First-principles data

| Crystal | Space group | Case | Theory | Remark | Result |
|---|---|---|---|---|---|
| amorphous InGaZnO4 (cooled at 3 K/ps) | - | O atom (bonded to 1 In, 1 Ga and 1 Zn; 3.29 Å from the defect) at an O vacancy (charge 0; the missing O was bonded to 2 In, 1 Ga and 1 Zn; nearest metals Zn at 1.5 Å, In at 1.9 Å, Ga at 2.1 Å, In at 3.0 Å and Ga at 3.6 Å) | DFT (r2SCAN) | not checked against measurements; a learned potential made the glass; includes a lasting rearrangement of the glass; with the core hole its sign may differ | O 1s binding energy shift in the initial-state approximation, relative to the O mean in the pristine film 0.36 eV; initial-state contribution to the O 1s binding energy shift, referenced to the same atom with no defect present 0.05 eV |
| single gas-phase pair of neutral Zr and Sb atoms | - | lowest state identified, spin-unrestricted SCF | scalar-relativistic r2SCAN | - | ⟨S²⟩ value at R = 2.4 Å 0.77 |
| rutile-type TiO₂ with 2 Hf substituted for Ti per 8 formula units | - | one special quasirandom structure, relaxed to zero stress, P1, a ≤ b in the ideal rutile setting | PBEsol on r2SCAN+rVV10 geometries | not checked against measurements | mean Z*aa(O) -2.93 e; average Z*bb(O) -2.93 e; average dynamical effective charge of oxygen in the c direction -3.57 e |
| Si–F bond-breaking reaction in the aqueous acid hydrolysis of SiH₃-F by H₃O⁺ | - | plus 3 explicit H2O, etchant conc. 1 M, proceeding associatively | DLPNO-CCSD(T)/CBS//B3LYP-D4 plus ωB97M-V/SMD solvation | this method missed its lab check; probably too high, as the hydronium must stay beside the bond | G_rel of the reactant complex (RC) at 25 °C, with the infinitely separated reactants set to zero 34.0 kJ mol⁻¹; Gibbs energy of the addition intermediate at 25 °C measured from the isolated reactants 51.1 kJ mol⁻¹; free-energy change from the separated reactants to the second transition state (Si–F bond scission accompanied by hydrogen transfer) at 25 °C 79.7 kJ mol⁻¹; Gibbs energy ΔG of the post-reactive complex relative to the reactants at infinite separation (25 °C) 68.4 kJ mol⁻¹ |
| fivefold site on the (100) surface of ScF₃ | - | reaction Sc(acac)2* + F* → Sc vacancy + ScF(acac)2(g) at a top Sc atom (originally bonded to 5 F), 1.62 nm² slab cell | rev-vdW-DF2//r2SCAN+rVV10 | not checked against measurements; a state may be metastable; crowded by its periodic images; the vacancy's form may be peculiar to r2SCAN+rVV10 | ΔE_des of the etch product 4.21 eV |
| alpha-Al2O3 | R-3c | C on O's site, charge -1, 1 unpaired electron | DFT (r2SCAN) | - | nearest-neighbor C–Al distance (2 Al atoms) 1.88 Å; C–Al stretching force constant for the 2 nearest Al neighbors 14.7 eV/Å²; distance from C to each of its 3rd to 4th closest Al neighbors 1.96 Å; C–Al stretching force constant for the 3rd to 4th nearest Al atoms 8.4 eV/Å² |
| La-doped ZnO (P63mc, 6.25% of Zn sites substituted, 2.6×10²¹ cm⁻³) | - | neutral dopants in a periodic supercell, undoped r2SCAN lattice parameters, without SOC | HSE06 on r2SCAN geometries | this method missed its lab check | absorption-edge blueshift of the pristine host in the rigid-band approximation (RBA) at equivalent electron doping 1.999 eV; optical effective mass of the undoped host in the rigid-band approximation at the same electron concentration 0.550 m_e; unscreened plasmon energy of the undoped host at matched electron density in the rigid-band approximation (RBA) 2.57 eV |
| diamond cubic Si | - | Caᵢ defect, charge +1, spin 1/2, about C3v symmetry, nucleus: Si with 4 Si at 2.35 to 2.36 Å, 5.98 Å from the atom with the most spin, mean of 3 alike | PBEsol on HSE06 geometries | probably depends on the cell's size | local spin population from Voronoi analysis 0.006 electrons |